When monoclinic Ni3AgSb2Bi (#8) is calculated with DFT (PBEsol), the volume is 17.7 Å³/atom.
We ran HSE06 hybrid DFT on tetragonal MnPd8 (#139) and found that its volume is 15.0 Å³/atom.
When monoclinic Ti6Sb2O (#12) is calculated with DFT (PBEsol) (remark: without LO-TO splitting), the highest zone-center phonon is 466 cm-1.
When hexagonal SrHOF (#186) (+3% shear strain between [1-100] and [11-20]) is calculated with revM06, the computed band gap is 8.05 eV.
We ran DFT-LDA on In2STe2 (P2/m) and found that its volume is 26.5 Å³/atom.
When SiC (P3m1) (-1% biaxial strain in the (11-20) plane) is calculated with DFT-LDA, the electron effective mass is 0.35 m_e. As measured, unstrained SiC (phase not stated) has an electron mass of 0.6 m_e.
We ran r2SCAN+rVV10 on monoclinic Pd4Hf8As3P (#8) (remark: doubtful: it includes the strain energy of another functional's geometry) and found that its formation energy is -0.89 eV/atom.
When orthorhombic CdRb2Ge (#63) is calculated with LAK (remark: doubtful: it includes the strain energy of another functional's geometry), the formation energy is -0.19 eV/atom.
We ran PBE0 on rhombohedral Al10MgO16 (#160) (+1.6% uniaxial strain along [1-100], other dimensions held) and found that its computed smallest direct gap is 7.317 eV.
When rhombohedral Ga3MnMg2 (#166) is calculated with r2SCAN meta-GGA, the lattice constant a is 5.415 Å, the lattice constant c is 11.99 Å, the density is 5.118 g/cm³ and the mean distance to the nearest neighbour is 2.660 Å.
We ran N12 on tetragonal Zn2V3 (#139) (+0.5% uniaxial strain along [110]) and found that its density of states within about 0.2 eV of the Fermi level is 0.842 states/eV per atom, its energy relative to the unstrained cell is -0.027 meV/atom and its uniaxial stress, positive in tension is -0.214 GPa.
We ran DFT (PBEsol) on Sr2NiAuAl4 (Amm2) and found that its formation energy is -0.48 eV/atom.
When tetragonal Al2Co2Ir2CuHf (#115) is calculated with MACE-MPA-0 (machine-learned potential) (remark: without LO-TO splitting), the highest zone-center phonon is 341 cm-1.
We ran SCAN on MoAlGe (I4mm) and found that its volume is 14.9 Å³/atom.
We ran DSH on CsY2TlS4 (P-6m2) (on the lattice of CsY2TlSe4) and found that its computed band gap is 3.16 eV.
We ran rSCAN on hexagonal RhAs (#194) (on the lattice of CoAs) and found that its density of states within about 0.2 eV of the Fermi level is 0.407 states/eV per atom and its mean Fermi velocity is 7.929 10⁵ m/s.